DFT results

unsupported 6-cation-layer (001) slab cleaved from ferroelectric o-HfO2 (Pca21), polar axis along c, 1×2 supercell (52 Å²) with 2 OH⁻ adsorbed on the positive surface and 2 H⁺ on the negative surface, 1 Be substituting for Hf and 1 oxygen vacancy, dopants in the outermost cation layer of the negative polar surface
functional: one-shot HSE06 on r2SCAN+rVV10 orbitals and geometries
remark: the same calculation in r2SCAN+rVV10 missed its lab check; includes a lasting rearrangement of the host; includes a rearrangement of a face with the dopants in the middle
segregation energy of Be from the film's middle, negative if favorable: -1.271 eV per Be

unsupported 6-cation-layer ZrO2 (-111) slab cleaved from the monoclinic P21/c phase, 1 Zr of the second cation layer replaced by Be, with 1 O vacancy, per 44 Å² cell, no adsorbates
functional: r2SCAN on r2SCAN+rVV10 geometries
remark: the same calculation in r2SCAN+rVV10 missed its lab check; includes a lasting rearrangement of the host; includes a move of the O vacancy to the surface
segregation energy of Be from the film's middle, negative if favorable: -0.631 eV per Be

unsupported 6-cation-layer (001) slab cleaved from ferroelectric o-Hf0.5Zr0.5O2 (Pca21), c as polar axis, alternating Hf and Zr planes, 1×2 cell, positive face terminated by 2 OH⁻ and negative face by 2 H⁺, 1 Be for Hf with 1 O vacancy per cell of 53 Å², dopants in the outermost cation layer on the negative side
functional: r2SCAN on r2SCAN+rVV10 geometries
remark: the same calculation in r2SCAN+rVV10 missed its lab check; includes a lasting rearrangement of the host; the doped film is only metastable with the dopants in the middle; includes a rearrangement of a face with the dopants in the middle
segregation energy of Be from the film's middle, negative if favorable: -1.833 eV per Be